4H-SiC (P63mc), started as P63mc (form 2) by DFT-HSE06 → calculated bandgap energy 3.19 eV [experiment: band gap = 3.3 eV (4H, approximate)]
monoclinic AsBi$_{3}$Ca$_{2}$Mg$_{4}$ (Cm), under uniaxial strain of -2.4% in the [001] direction by HSE06@PBE → calculated bandgap energy 1.00 eV
tetragonal CaO$_{2}$Zn (P$\bar{4}$m2), biaxially strained by +1.5% in the (001) plane, cell otherwise fixed by rigid-ion Morse (force field) (remark: doubtful: it relaxed to a cell whose proportions differ from the given one's by over 8%) → lowest zone-centre optic mode frequency (negative when imaginary) 159.3 cm⁻¹
HfSTe, sheet, biaxial strain ε$_{∥}$ = +2.4% by LDA+SOC → density of states within about 0.2 eV of the Fermi energy 0.165 states/eV per atom
tetragonal EuIn$_{2}$Si$_{2}$ (P4mm), under uniaxial strain of +2.4% in the [001] direction by DFT-PBEsol (remark: doubtful: the k-mesh, or the interpolation on it, may be too coarse) → density of states within about 0.2 eV of the Fermi energy 0.434 states/eV per atom, spin polarization P close to the Fermi level 52.17 %
hexagonal B$_{2}$Hf (P6/mmm), fixed AlB$_{2}$ cell by WC → density of states within about 0.2 eV of the Fermi energy 0.089 states/eV per atom
monoclinic ordered In$_{0.4}$Ga$_{0.6}$As (C2), under uniaxial strain of -1.2% in the [100] direction by DFT-PBEsol → longest Ga bond length in the first coordination shell 2.465 Å, mean transverse normal strain 0.370 %
HfSn3S8 (R-3m) by PW91 → average electron effective mass 0.43 m_0
O3-type CrNaO$_{2}$, under uniaxial strain of -2% in the [1$\bar{1}$00] direction by DFT (LDA) (remark: not the ground state) → net spin moment 0.75 Bohr magnetons per atom
ZrSi3C2Ge2 (Pm) by PET-OMat-S (machine-learned potential) → E$_{form}$ -0.03 eV atom⁻¹
ITe, sheet, biaxial strain ε$_{∥}$ = -0.75% by PBE+D3 → CBM depth below vacuum 4.31 eV
Sc2InAlO6 (R3) by DFT-r2SCAN → calculated bandgap energy 4.22 eV